Computed values

| Formula | Space group | Theory | Remark | Result |
|---|---|---|---|---|
| Na4H2O2BrCl | No. 6 | CAM-B3LYP | - | atomic volume 16.1 A^3/atom |
| Ba2ZrTiN4 | P4mm | PBEsol | - | atomic volume 16.7 A^3/atom |
| AgK5O2Po | No. 123 | PET-MAD-S 1.6 (machine-learned potential) | - | stiffness matrix element C44 6.94 GPa; Poisson's ratio (Voigt–Reuss–Hill average) 0.305; polycrystalline longitudinal sound velocity 3.359 km s⁻¹; polycrystalline shear wave velocity 1.779 km s⁻¹; Debye temperature ΘD from the average sound velocity 190.1 K |
| PbSrBa2Te4 | No. 10 | HSE06 | - | calculated band-gap energy 2.64 eV |
| AsAt3 | No. 148 | PET-MAD-S 1.6+D3(BJ) (machine-learned potential) | without LO-TO splitting | highest-frequency Γ mode without LO–TO splitting 191 1/cm |
| Al2GaIn3Sb6 | No. 8 | r2SCAN | - | mass density 5.172 g/cc; mean nearest-neighbour (NN) spacing 2.710 Å; lattice parameter a 23.31 Å; lattice constant b 4.492 Å; unit-cell parameter c 7.790 Å; angle between the a and c axes of the conventional cell 109.4 deg |
| Pd3Ru3Ge2Si | No. 174 | HSE06 | - | electronic DOS in a window of about ±0.2 eV centered on the Fermi energy 0.715 states/eV per atom |
| Al3La2C | No. 44 | PBEsol | - | E_f -0.16 eV atom⁻¹ |
| Sr2MgAs2 | Cmc21 | PBEsol | doubtful | static dielectric constant κ 15.6 |
| anti-CdCl2-type Y2C | - | HSE06 | without LO-TO splitting | highest-frequency Γ mode without LO–TO splitting 401 1/cm |
| InSc2Mg | No. 47 | MS-B86bl | - | E_f -0.30 eV atom⁻¹ |
| ordered CaAl0.5Ga0.5TaO5 | No. 5 | HISS+SOC | - | calculated lowest direct bandgap 6.274 eV |